Computed values

Within r2SCAN+U, monoclinic Li2MnF5 [C2/c] is found to have a mean atomic spin moment of manganese including its induced spin density of 4 Bohr magnetons.
hexagonal ordered Ti2Ge0.5Si0.5N [P-6m2] was studied in r²SCAN, where its plasma energy equals 5.03 eV, its rms band velocity at the Fermi level equals 5.47 ×10⁵ m/s, its interconnect figure of merit ρλ equals 11.5 ×10⁻¹⁶ Ω m², its smallest intraband plasma frequency equals 3.05 eV, its ħω_p (max) equals 5.77 eV and its electrical resistivity times electron mean free path (ρ·λ) for transport along the best axis equals 8.96 ×10⁻¹⁶ Ω m².
monoclinic Sc2IrSi [P21/m] was studied in r²SCAN, where its orbital-resolved DOS at EF for Sc 3d (eV⁻¹ per Sc atom) equals 0.41, its orbital-resolved DOS at EF for Ir 5d (eV⁻¹ per Ir atom) equals 0.30 and its orbital-resolved DOS at EF for Si 3p (eV⁻¹ per Si atom) equals 0.41.
orthorhombic NbRuB3 [Cmcm] was studied in r²SCAN, where its magnetic moment per atom equals 0.0 μ_B/atom.
triclinic C14H14Sn [P-1] was studied in r2SCAN+rVV10, where its number of electrons in occupied 5s states per Sn atom equals 1.1, its centre of gravity of the occupied Sn 5s states with respect to the top of the valence band equals -7.25 eV, its number of electrons in occupied 5p states per Sn atom equals 1.9, its centre of gravity of the occupied Sn 5p states with respect to the top of the valence band equals -3.38 eV, its number of electrons in occupied 2p states per C atom equals 3.2 and its centre of gravity of the occupied C 2p states with respect to the top of the valence band equals -5.13 eV.
Within r²SCAN, Ca2YIn2 [P4/mbm] is found to have a Vzz at the In nucleus of 16.4 ×10²¹ V/m², a ηQ(In) of 0.84, an In quadrupolar coupling magnitude of 305 MHz and a highest In NQR frequency of 47.8 MHz.
Within r²SCAN, hexagonal La3IrPt2Ga3 [P-62m] is found to have a lightness (L*) of 74, a CIE 1976 a* coordinate of 0.00, a colour coordinate b* of 3 and a C* value in CIELAB color space of 3.
Within r2SCAN shifted to the HSE06 gap, orthorhombic Cs2RbF3 [Immm] is found to have a photon energy at which the direct absorption coefficient reaches 1 μm⁻¹ of 7.65 eV, a calculated absorption edge offset above Eg of 0.37 eV, a photon energy at which the direct absorption coefficient reaches 10 μm⁻¹ of 8.36 eV, a linear absorption coefficient (direct transitions, 589 nm) of 0.00 per μm and a maximum theoretical PV efficiency for a 0.5-micrometer-thick absorber (direct absorption only) of 0.0 %.
rhombohedral NdMg2Ni9 [R-3m] was studied in r²SCAN (remark: metallic, and in good metals electrons carry most of the heat), where its ratio of bulk modulus to shear modulus equals 2.10, its longitudinal wave velocity equals 5.60 km/s, its shear sound velocity equals 3.02 km/s, its average elastic wave velocity vm equals 3.37 km/s, its ΘD equals 424 K and its minimal lattice thermal conductivity (k_min) equals 1.2 W m⁻¹ K⁻¹.
orthorhombic ordered Zr0.25Ti0.75 [Pmm2] was studied in r²SCAN, where its volume-specific absorption cross-section σ_abs/V of a small sphere in H₂O (400–700 nm) equals 12 μm²/μm³ and its volume-specific absorption cross-section σ_abs/V of a small sphere in H₂O (700–1350 nm) equals 3.6 μm²/μm³.
Within r²SCAN, monoclinic NaGeOsO5 [C2/c] is found to have a magnetic moment per atom of 0.0 μ_B/atom.
hexagonal Sr2AuZnSn2 [P-6m2] was studied in r²SCAN, where its shear modulus of elasticity equals 25.1 GPa, its Young's modulus E equals 63.6 GPa, its Poisson coefficient equals 0.27, its ρ_calc equals 6.48 g/cc, its inverse volume compressibility equals 41.0 GPa and its universal anisotropy factor AU equals 0.57.
Within r2SCAN+U, cubic cobalt aluminate [Fd-3m] is found to have a Bader volume averaged over Co sites of 10.7 Å^3, a Bader volume averaged over Al sites of 3.2 Å^3 and a Bader volume averaged over O sites of 12.4 Å^3.
Within r²SCAN, Mn2VAl [P4/mmm] is found to have a plasma energy of 4.43 eV, an rms band velocity at the Fermi level of 5.31 ×10⁵ m/s, an interconnect figure of merit ρλ of 14.0 ×10⁻¹⁶ Ω m², a smallest intraband plasma frequency of 4.25 eV, a ħω_p (max) of 4.52 eV and an electrical resistivity times electron mean free path (ρ·λ) for transport along the best axis of 13.3 ×10⁻¹⁶ Ω m².
monoclinic Ca4AuGa [C2/c] was studied in r²SCAN, where its ħω_p (intraband, unscreened) equals 2.58 eV, its lowest bare plasma energy over all polarisations equals 2.22 eV, its lowest plasmon energy equals 10.32 eV, its LSPR quality factor −ε′/ε″ (λ = 633 nm) equals 0.84, its solar energy absorption of an opaque layer equals 35 % and its VLT (10 nm film) equals 44 %.
P2Se2O9 [Cc] was studied in r²SCAN, where its shear modulus of elasticity equals 43.1 GPa, its Young's modulus E equals 105 GPa, its Poisson coefficient equals 0.22, its ρ_calc equals 3.89 g/cc, its inverse volume compressibility equals 59.2 GPa and its universal anisotropy factor AU equals 0.59.
Within r²SCAN, trigonal YPd3In2 [P-3m1] is found to have a volume of 19 A^3/atom.
hexagonal Li2Ni12P7 [P-6] was studied in r²SCAN, where its number of electrons in occupied 3d states per Ni atom equals 8.8, its centroid of the occupied Ni 3d PDOS (EF = 0) equals -2.70 eV, its number of electrons in occupied 3p states per P atom equals 3.9 and its centroid of the occupied P 3p PDOS (EF = 0) equals -5.44 eV.
cubic ZrCoIrIn [F-43m] was studied in r²SCAN, where its avg. Bader charge (Zr) equals 1.65 e, its avg. Bader charge (Co) equals -0.27 e, its avg. Bader charge (Ir) equals -1.76 e and its avg. Bader charge (In) equals 0.38 e.
cubic BaCaAgZn [F-43m] was studied in r²SCAN, where its orbital-resolved DOS at EF for Ba 5d (eV⁻¹ per Ba atom) equals 1.19, its orbital-resolved DOS at EF for Ca 3d (eV⁻¹ per Ca atom) equals 0.71, its orbital-resolved DOS at EF for Ag 4d (eV⁻¹ per Ag atom) equals 0.043 and its orbital-resolved DOS at EF for Zn 3d (eV⁻¹ per Zn atom) equals 0.005.
tetragonal Zn3Al [P4/mmm] was studied in r²SCAN, where its width of the hyperbolic region equals 0.00 eV and its mean imaginary part of the interband dielectric function from 800 to 2500 nm equals 23.
Within r2SCAN+U, Sr2VWO6 [C2/m] is found to have a Bader volume averaged over Sr sites of 15.7 Å^3, a Bader volume averaged over V sites of 7.7 Å^3, a Bader volume averaged over W sites of 9.3 Å^3 and a Bader volume averaged over O sites of 12.5 Å^3.
monoclinic Sr2Pt2Ga3Sn [Cm] was studied in r²SCAN, where its orbital-resolved DOS at EF for Sr 4d (eV⁻¹ per Sr atom) equals 0.40, its orbital-resolved DOS at EF for Pt 5d (eV⁻¹ per Pt atom) equals 0.23, its orbital-resolved DOS at EF for Ga 4s (eV⁻¹ per Ga atom) equals 0.059, its orbital-resolved DOS at EF for Ga 4p (eV⁻¹ per Ga atom) equals 0.38, its orbital-resolved DOS at EF for Sn 5s (eV⁻¹ per Sn atom) equals 0.041 and its orbital-resolved DOS at EF for Sn 5p (eV⁻¹ per Sn atom) equals 0.43.
Within r²SCAN, RbNaAuH3 [P63/mmc] is found to have a r2SCAN gap without SOC of 2.24 eV.